First-principles data

Q: What does r2SCAN ΔSCF on r2SCAN+rVV10 geometries give for a surface Ni atom (bonded to 3 Si, and to Si of the adsorbate; 0.1 Å below the adsorbate-free surface's top heavy atom) beside intact adsorbed SiH2 on bare NiSi(010), in the setting Pnma, whose b is the shortest axis (coverage 0.89 per nm²) (remark: its lab check passed, but had no case like this; the thin slab distorts; the surface is metastable, as it has a lower form; at best metastable, as a reacted form is lower; a bond of the surface opens)?
A: The XPS chemical shift of Ni 2p3/2 from the substrate component is -0.68 eV, the initial-state contribution to the substrate-referenced nickel 2p3/2 binding-energy shift is -0.72 eV and the relaxation contribution to the Ni 2p3/2 chemical shift with respect to the substrate peak is 0.04 eV.